DFT results

Compound  Symmetry  Case  Method  Result
Ga<sub>2</sub>Al<sub>3</sub>InN<sub>6</sub>  Cm, no. 8  +1.5% biaxial strain parallel to (001)  PET-OMAD-S+D3(BJ) (machine-learned potential)  elastic strain energy 6.161 meV atom⁻¹; ⟨σ<sub>∥</sub>⟩ (tension positive) 5.676 GPa
TiAu<sub>2</sub>Li<sub>2</sub>S<sub>4</sub>  I-42m, no. 121  -  PET-OMAD-S+D3(BJ) (machine-learned potential)  elastic stiffness constant C<sub>11</sub> 119.7 GPa; elastic stiffness constant C<sub>12</sub> 47.16 GPa; elastic stiffness constant C<sub>13</sub> 24.31 GPa; elastic stiffness constant C<sub>33</sub> 33.04 GPa; elastic stiffness constant C<sub>44</sub> -60.56 GPa; highest Γ-point phonon frequency of the simulation cell 476.0 1/cm